First-principles data

We ran r2SCAN on Ca3S5O [Imm2] and found that its hole effective mass m_h* harmonically averaged over directions is 2.623 m_e.
We ran r2SCAN on HfZr3Ni4Ga2Sb2 [C2] (remark: doubtful: two programs disagree under PBEsol) and found that its hole effective mass m_h* harmonically averaged over directions is 0.674 m_e.
When Rb2InBiI6 [R3] is calculated with HSE06, the hole effective mass m_h* harmonically averaged over directions is 0.190 m_e.
When HgZn4Te5 [Imm2] is calculated with LDA, the hole effective mass m_h* harmonically averaged over directions is 0.135 m_e.
When Sn2PtS2Se4 [Cm] is calculated with GLLB-SC (remark: doubtful), the hole effective mass m_h* harmonically averaged over directions is 0.683 m_e.
When double perovskite Ca2AlTaO6 is calculated with r2SCAN (remark: doubtful), the hole effective mass m_h* harmonically averaged over directions is 3.570 m_e.
When Li2BrI [Cm] is calculated with PBEsol (remark: doubtful), the hole effective mass m_h* harmonically averaged over directions is 1.183 m_e.
We ran HSE06 on Rb2PdH4 [I4/mmm] (remark: doubtful) and found that its hole effective mass m_h* harmonically averaged over directions is 8.105 m_e.
We ran WC on NaLi5Te2F2 [I4/mmm] (remark: doubtful) and found that its hole effective mass m_h* harmonically averaged over directions is 0.355 m_e.
We ran r2SCAN on SrNiTeO6 [P312] and found that its hole effective mass m_h* harmonically averaged over directions is 3.227 m_e.
We ran r2SCAN+D3(BJ) on Ag2CdSiSeTe3 [Cm] (remark: doubtful) and found that its hole effective mass m_h* harmonically averaged over directions is 0.538 m_e.
We ran MS0 on Ge2Bi2Se5 [P-3m1] and found that its hole effective mass m_h* harmonically averaged over directions is 0.219 m_e.
We ran HISS on a two-dimensional (2D) nanosheet of Sn2ZrF8 [C2/m] (1 layer) (remark: doubtful) and found that its hole effective mass m_h* harmonically averaged over directions is 1.921 m_e.
We ran rVV10 on YHBrI [P-3m1] (remark: doubtful: differences from other cells or methods may come from unequal k-meshes, smearings or other settings) and found that its hole effective mass m_h* harmonically averaged over directions is 1.155 m_e.
When LiGaS2 (lithium gallium disulfide) [I-42d] is calculated with r2SCAN, the hole effective mass m_h* harmonically averaged over directions is 0.624 m_e, the arithmetic mean of the Voigt and Reuss shear moduli is 23.57 GPa, the VRH-averaged elastic modulus E is 60.89 GPa, the elastic tensor component C11 is 69.35 GPa, the elastic tensor component C12 is 30.51 GPa and the elastic tensor component C13 is 43.05 GPa.
When a two-dimensional (2D) nanosheet of ZrSn2PtSe8 [C2] (1 layer) is calculated with r2SCAN+rVV10, the hole effective mass m_h* harmonically averaged over directions is 0.383 m_e.
When Sr8BiSb3O2 [Amm2] is calculated with PBEsol, the hole effective mass m_h* harmonically averaged over directions is 0.248 m_e.
When KNa2P [Fm-3m] is calculated with LDA (VWN), the hole effective mass m_h* harmonically averaged over directions is 0.266 m_e.
When AuBO2 [C2/c] is calculated with r2SCAN+D3(BJ), the hole effective mass m_h* harmonically averaged over directions is 1.721 m_e.
When Y3Sc2InN6 [Pmm2] is calculated with PBEsol, the hole effective mass m_h* harmonically averaged over directions is 0.398 m_e, the arithmetic mean of the Voigt and Reuss shear moduli is 121.0 GPa, the VRH-averaged elastic modulus E is 297.2 GPa, the highest Gamma-point phonon wavenumber of the calculated cell is 593.2 1/cm, the energy relative to the composition-weighted average of YScN2 and YInN2 in their Pmmm forms is 13.33 meV per atom and the Poisson's ratio from the Hill-averaged bulk and shear moduli is 0.228.
We ran LDA on BaSrAl4O8 [P1] (remark: doubtful) and found that its hole effective mass m_h* harmonically averaged over directions is 5.127 m_e.
We ran mBJ on YBiMo2N6 [C2/c] and found that its hole effective mass m_h* harmonically averaged over directions is 1.095 m_e and its median optical transition energy E_med is 4.912 eV.
When La2CoAlO6 [R-3] is calculated with WC, the hole effective mass m_h* harmonically averaged over directions is 3.185 m_e.
When CsKLiAlH6 [F-43m] is calculated with r2SCAN, the hole effective mass m_h* harmonically averaged over directions is 0.741 m_e, the arithmetic mean of the Voigt and Reuss shear moduli is 15.74 GPa, the VRH-averaged elastic modulus E is 40.06 GPa, the highest Gamma-point phonon wavenumber of the calculated cell is 1420 1/cm, the Poisson's ratio from the Hill-averaged bulk and shear moduli is 0.273 and the longitudinal acoustic velocity (polycrystalline average) is 4.401 km s⁻¹.
We ran r2SCAN on AgZnPS4 [I-4] and found that its hole effective mass m_h* harmonically averaged over directions is 0.818 m_e.
When LiCd2GaSeS3 [Cm] is calculated with PBEsol, the hole effective mass m_h* harmonically averaged over directions is 0.446 m_e, the arithmetic mean of the Voigt and Reuss shear moduli is 18.12 GPa, the VRH-averaged elastic modulus E is 48.56 GPa, the highest Gamma-point phonon wavenumber of the calculated cell is 360.0 1/cm, the energy relative to the composition-weighted average of LiCd2GaS4 and LiCd2GaSe4 in their I-42m forms is 2.653 meV per atom and the Poisson's ratio from the Hill-averaged bulk and shear moduli is 0.340.
We ran r2SCAN+D3(BJ) on NiO2 (nickel(IV) oxide) [P63mc] and found that its hole effective mass m_h* harmonically averaged over directions is 3.675 m_e.
When a sheet of WMoSeTe3 [Pmn21] (1 layer) is calculated with rVV10, the hole effective mass m_h* harmonically averaged over directions is 0.593 m_e.
We ran TASK on InGaTeS5 [P1] (remark: doubtful) and found that its hole effective mass m_h* harmonically averaged over directions is 3.200 m_e.
We ran r2SCAN on CuMgP2O7 [C2/c] and found that its hole effective mass m_h* harmonically averaged over directions is 1.882 m_e and its largest local spin magnetic moment μ_spin is 0.731 μB.
When MgPb2S2Se [P-3m1] is calculated with r2SCAN+rVV10, the hole effective mass m_h* harmonically averaged over directions is 0.251 m_e.
We ran rVV10 on Zr4I4BrCl3 [P1] and found that its hole effective mass m_h* harmonically averaged over directions is 1.068 m_e, its arithmetic mean of the Voigt and Reuss shear moduli is 14.38 GPa, its VRH-averaged elastic modulus E is 36.56 GPa, its highest Gamma-point phonon wavenumber of the calculated cell is 293.3 1/cm, its energy relative to the composition-weighted average of ZrICl and ZrIBr in their Cm forms is 0.851 meV per atom and its Poisson's ratio from the Hill-averaged bulk and shear moduli is 0.271.